Simulation summary

We ran DD-PBE0 on HSE06 geometries on the fluorine–phosphorus complex (FN–PN) in Ga1 N1 (charge +1, spin 1/2, about C1 symmetry, nucleus: Ga with 3 N at 1.94 Å and 1 P at 2.25 Å, 3.6 Å from the atom with the most spin) (remark: this charge is never the stable one) and found that its nuclear quadrupole coupling constant (NQCC) of gallium-69 is 5.19 MHz and its net spin within the atom's Voronoi cell is 0.009 electrons.